HSE06 run on UV2 in Fd-3m, cubic, under uniaxial strain of +4.5% in the [001] direction finished: average volume per atom = 16.0 Å3/atom